Simulation summary

Within MACE-MPA-0 (machine-learned potential), CoIrNi2Si4 in Pm is found to have a formation energy of -0.6 eV per atom.
Sn5CdSe6 in Pmm2, no. 25 was studied in LDA (remark: doubtful: it includes the strain energy of another functional's geometry), where its formation energy equals -0.4 eV per atom.
Experimentally, SnO2 (tetragonal, P42/mnm) has a formation enthalpy of -580.7 kJ/mol (298 K). Within PBE+D3(BJ), SnO2 in P6222, no. 180 is found to have a formation energy of -1.3 eV per atom.
Pd6FeMn in P4/mmm, no. 123 was studied in MS2 (remark: doubtful: it includes the strain energy of another functional's geometry), where its formation energy equals -0.2 eV per atom.
HgPbS2 in P-6m2 was studied in rev-vdW-DF2, where its formation energy equals -0.2 eV per atom.
A 2D slab of Sn2HfS6 was studied in PET-OMAD-S (machine-learned potential), where its formation energy equals -0.8 eV per atom.
SnHfN2F2 in P-4m2, no. 115 was studied in TPSS, where its formation energy equals -1.6 eV per atom.
ZrHfC2 in Cm, no. 8 was studied in PET-OMAD-S (machine-learned potential), where its formation energy equals -1.0 eV per atom.